Calculated properties

| compound | space group | case | functional | electronic density of states near the Fermi level (within about 0.2 eV) [states/eV per atom] |
|---|---|---|---|---|
| Ca2IrLa | No. 62 | (110) slab, 8.9 Å thick film | DFT-HSE06 | 0.615 |